Ge₂C in Fd3̄m, cubic by GFN1-xTB (tight binding) → shear modulus (Hill average) 42.03 GPa, Young's modulus (Hill average) 105.9 GPa, elastic constant C11 144.8 GPa, elastic constant C12 37.98 GPa, elastic constant C44 35.78 GPa
ScInGa₂O₆ in P3̄m1, trigonal by SevenNet-l3i5+D3(BJ) (machine-learned potential) → shear modulus (Hill average) 75.47 GPa, Young's modulus (Hill average) 198.4 GPa, elastic constant C11 267.6 GPa, elastic constant C12 143.3 GPa, elastic constant C13 129.5 GPa, elastic constant C33 265.6 GPa
zinc-blende Si₀.₅Ge₀.₅ in F4̄3m, cubic by RPBE → shear modulus (Hill average) 57.37 GPa, Young's modulus (Hill average) 136.1 GPa, elastic constant C44 69.68 GPa
ordered Hf₀.₂₅Zr₀.₇₅N in R3̄m, rhombohedral by PET-OMat-S (machine-learned potential) → shear modulus (Hill average) 131.0 GPa, Young's modulus (Hill average) 332.4 GPa, elastic constant C11 407.8 GPa, elastic constant C12 144.9 GPa, elastic constant C13 170.3 GPa, elastic constant C33 371.1 GPa